crystal	symmetry	system	method	remark	electron effective mass m* [m₀]
Ga4TeSe3	P3m1	-0.5% biaxial strain in the (0001) plane	PBE+D3	-	0.10
Ga6P5As	P-4m2	-0.5% uniaxial strain along [100]	GLLB-SC	doubtful	0.32
ordered In0.2Al0.8Sb	R3m	at 2 GPa	vdW-DF2	doubtful	0.09
cubic CsF3Pb	Pm-3m	+1.5% uniaxial strain along [001]	PBEsol	-	0.41